compound  system  method  remark  energy of the final state relative to the neutral dangling bond alone and HCl in the gas [eV]
a Ga dangling bond (backed by two As and one O) near the interface of Al2O3 on Ga-terminated GaAs(001)  0.5 Å into the GaAs from interface 2, the lower cation-terminated (001) face of GaAs against Al2O3, total charge 0, reaction: among the atoms of Ga• + HCl, a step that breaks Ga-As, O-Al, O-Al and O-H and forms Ga-H, Al-O and O-Al  r²SCAN+rVV10  one path at one site in one model; an end point may not be fully relaxed; may include a change elsewhere in the stack; the path dips below its end; not checked against measurements  -0.46